First-principles data

HfTiTl4Al6 in #38
functional: DFT-r2SCAN
density of states within about 0.4 eV of the Fermi level: 0.437 states/eV per atom
energy relative to the I-42m order: -0.906 meV/atom

In5AlP3Sb3 in Amm2, +2.4% uniaxial strain along [010]
functional: vdW-DF3-opt1
density of states within about 0.4 eV of the Fermi level: 0.393 states/eV per atom

Yb4SiSe3 in #69
functional: DFT-PBEsol
remark: doubtful: the average over energy may be far from the value at the Fermi level itself, and can even change the other way
density of states within about 0.4 eV of the Fermi level: 5.861 states/eV per atom

SrMn7O12 in Im-3, -3% biaxial strain in the (001) plane
functional: DFT-r2SCAN
remark: doubtful: two programs disagree under PBEsol
density of states within about 0.4 eV of the Fermi level: 0.149 states/eV per atom

Ag2SiTe3 in #8, +2.25% shear, axes [100] and [010]
functional: DFT (LDA)
density of states within about 0.4 eV of the Fermi level: 0.397 states/eV per atom

BaCaCu8P4 in C2/m
functional: DFT-HSE06
density of states within about 0.4 eV of the Fermi level: 0.255 states/eV per atom

CrV2MoN4 in #156, P3m1 ordering, 9% unlike pairs
functional: v2-sregTM
density of states within about 0.4 eV of the Fermi level: 0.481 states/eV per atom

V6AlGa in #115, -1% (001) biaxial strain
functional: DFT-PBEsol
density of states within about 0.4 eV of the Fermi level: 1.447 states/eV per atom
spin polarisation near the Fermi level: -3.26 %
largest spin moment on one atom: 0.158 μB
energy relative to the unstrained cell: 0.290 meV/atom
mean in-plane stress, positive in tension: 0.234 GPa